PBEsol gives ReWCr₁₀ (P1̄, #2) (+2% equibiaxial strain in (001)) a DOS near EF (about ±0.4 eV) of 0.911 states/eV per atom, an elastic strain energy of 14.77 meV per atom and a ⟨σ∥⟩ (tension positive) of 9.493 GPa.

LDA gives WTiSi2C4 (P3m1) (P3m1 order with 20% unlike pairs) (remark: doubtful: the average over energy may be far from the value at the Fermi level itself, and can even change the other way) a DOS near EF (about ±0.4 eV) of 0.286 states/eV per atom.

LDA gives Y₅S₆ (C2/m, #12) a DOS near EF (about ±0.4 eV) of 0.362 states/eV per atom.

rev-vdW-DF2 gives TiHfZrTaSe₈ (Cm, #8) a DOS near EF (about ±0.4 eV) of 0.370 states/eV per atom.

HSE06 gives MgCd₂Sc₆Al₃ (C2/m, #12) a DOS near EF (about ±0.4 eV) of 0.505 states/eV per atom.

LDA gives ZnMoF6 (P4/mmm) (P4/mmm order with 33% unlike pairs) a DOS near EF (about ±0.4 eV) of 0.405 states/eV per atom, a spin polarization near the Fermi level of 43.53 % and a highest spin magnetic moment among all atomic sites of 1.294 μB.

BEEF-vdW predicts that LuAu₂Sn (Fm3̄m, #225) has a DOS near EF (about ±0.4 eV) of 0.333 states/eV per atom.

HSE06 gives Sr₃LiPd₃ (Cmcm, #63) (under +3.6% shear between [010] and [100]) a DOS near EF (about ±0.4 eV) of 0.352 states/eV per atom, an elastic strain energy of 2.253 meV per atom and a τ of 0.775 GPa.

optB88-vdW predicts that La₂NiAs (Pnma, #62) has a DOS near EF (about ±0.4 eV) of 0.776 states/eV per atom.

r²SCAN gives Ba2CoCuN2 (Pmmm) (on the lattice of Ca2CoCuN2) a DOS near EF (about ±0.4 eV) of 0.426 states/eV per atom.

HSE06 gives TiV₂CN₂ (I4/mmm, #139) a DOS near EF (about ±0.4 eV) of 0.440 states/eV per atom.

PBEsol+SOC gives Gd₄Fe₃CoSi₄ (I4̄2m, #121) a DOS near EF (about ±0.4 eV) of 0.850 states/eV per atom, a highest spin magnetic moment among all atomic sites of 6.806 μB and a highest atom-resolved orbital moment mL in absolute value of 0.029 μB.

SG4 predicts that BaSrCdLaTe₄ (Imma, #74) (Imma configuration, 100% heteroatomic pairs) has a DOS near EF (about ±0.4 eV) of 0.561 states/eV per atom.

revTPSS predicts that Ta4Ru2NiAl9 (P4mm) has a DOS near EF (about ±0.4 eV) of 0.674 states/eV per atom.

r²SCAN gives Zr2MnCu (P4/mmm) (P4/mmm order with 33% unlike pairs) a DOS near EF (about ±0.4 eV) of 0.800 states/eV per atom.

r2SCAN+rVV10 gives IrCo₂ (P3̄m1, #164) (+1.6% equibiaxial strain in (0001)) a DOS near EF (about ±0.4 eV) of 1.141 states/eV per atom and a highest spin magnetic moment among all atomic sites of 1.938 μB.

r²SCAN predicts that Pt₄Ni₃Sn (I4/mmm, #139) (non-spin-polarized) has a DOS near EF (about ±0.4 eV) of 1.317 states/eV per atom and an E − E(FM start) of 107.2 meV per Ni atom.

WC predicts that rock-salt indium nitride (remark: doubtful: the average over energy may be far from the value at the Fermi level itself, and can even change the other way) has a DOS near EF (about ±0.4 eV) of 0.147 states/eV per atom.

PBEsol predicts that Hf₂IrPdSi₂ (P2₁/m, #11) has a DOS near EF (about ±0.4 eV) of 0.511 states/eV per atom and a total energy with respect to the P21/c-ordered phase of 8.063 meV per atom.

OFR2 predicts that HfTaNb2Ni4Si8 (I4mm) (no spin) has a DOS near EF (about ±0.4 eV) of 0.585 states/eV per atom.

HSE06 predicts that ordered Sr₂InZn₃Sn₁.₅Ge₂.₅ (Fmm2, #42) (-1.5% equibiaxial strain in (001)) (remark: doubtful) has a DOS near EF (about ±0.4 eV) of 0.145 states/eV per atom.

PBEsol predicts that güggenite (MgCu₂O₃) (under uniaxial strain of -1% in the [100] direction) (remark: doubtful: the average over energy may be far from the value at the Fermi level itself, and can even change the other way) has a DOS near EF (about ±0.4 eV) of 0.356 states/eV per atom.

r²SCAN gives CuVO₃ (Im3̄, #204) (-2% equibiaxial strain in (001)) a DOS near EF (about ±0.4 eV) of 0.469 states/eV per atom and a ⟨σ∥⟩ (tension positive) of -10.50 GPa.

HSE06 gives Cu₃AsS₄ (Pmm2, #25) a DOS near EF (about ±0.4 eV) of 0.325 states/eV per atom.

PBEsol gives TaRuP (Pnma, #62) a DOS near EF (about ±0.4 eV) of 0.348 states/eV per atom.

r2SCAN+rVV10 predicts that NbMoSe₅ (P2₁/m, #11) (using the NbCrSe₅ cell parameters) has a DOS near EF (about ±0.4 eV) of 0.242 states/eV per atom.

r2SCAN+D3(BJ) gives Hf4ZrS9Te (P3m1) (-0.5% biaxial strain in the (0001) plane) a DOS near EF (about ±0.4 eV) of 0.167 states/eV per atom, an elastic strain energy of 0.663 meV per atom and a ⟨σ∥⟩ (tension positive) of -0.793 GPa.

PBEsol gives Co₆Sn₅Al (Cmmm, #65) (using the Co₆Ga₅Al cell parameters) a DOS near EF (about ±0.4 eV) of 0.764 states/eV per atom.

optB86b-vdW predicts that CaCu2O3 (Pmmn) (+1% biaxial strain in the (001) plane, other dimensions held) has a DOS near EF (about ±0.4 eV) of 0.293 states/eV per atom.

PBEsol predicts that ordered SbP₀.₅As₁.₅Ga (F4̄3m, #216) has a DOS near EF (about ±0.4 eV) of 0.554 states/eV per atom.

r²SCAN gives MnFe4Pt3Co4 (Pmmm) a DOS near EF (about ±0.4 eV) of 0.688 states/eV per atom, a spin polarization near the Fermi level of -56.48 %, a Hill shear modulus of 61.01 GPa, an isotropic Young's modulus in the Voigt–Reuss–Hill (VRH) scheme of 165.0 GPa, a highest spin magnetic moment among all atomic sites of 3.843 μB and a VRH Poisson's ratio of 0.352.

HSE06 predicts that Zr₃TaMo₈ (R3m, #160) has a DOS near EF (about ±0.4 eV) of 0.407 states/eV per atom.